Simulation summary

hexagonal NaScTe2 [P6_3/mmc, hexagonal] was studied in DFT (PBEsol), where its Debye temperature Θ_D from the average sound velocity equals 204.8 K.
cubic Co2AlGe [Fm-3m, cubic] was studied in BEEF-vdW, where its Debye temperature Θ_D from the average sound velocity equals 469.5 K.
Within r2SCAN meta-GGA, orthorhombic Ru2NiSn3 [Cmmm, orthorhombic] is found to have a Debye temperature Θ_D from the average sound velocity of 357.1 K.
Within GAM, orthorhombic CaAuO2 [Cmmm, orthorhombic] is found to have a Debye temperature Θ_D from the average sound velocity of 308.1 K.
rhombohedral MgCd4S3Se2 [R3m, rhombohedral] was studied in r2SCAN meta-GGA, where its Debye temperature Θ_D from the average sound velocity equals 215.3 K.
Within r2SCAN meta-GGA, orthorhombic Rh2Cu7 [Fmmm, orthorhombic] is found to have a Debye temperature Θ_D from the average sound velocity of 345.9 K.
Within r2SCAN meta-GGA, orthorhombic NiCu2Al4 [Cmmm, orthorhombic] (using the IrCu2Al4 cell parameters) is found to have a Debye temperature Θ_D from the average sound velocity of 524.0 K.
Within r2SCAN meta-GGA, tetragonal Ba2ScAgO4 [P4/mmm, tetragonal] is found to have a Debye temperature Θ_D from the average sound velocity of 320.5 K.